First-principles data

Within SevenNet-0 (machine-learned potential), neutral interstitial helium in rhombohedral CaBi₂SnO₆ (R3) (relative to the pure elements, supercell of 40 atoms) is found to have a defect formation energy of 0.23 eV.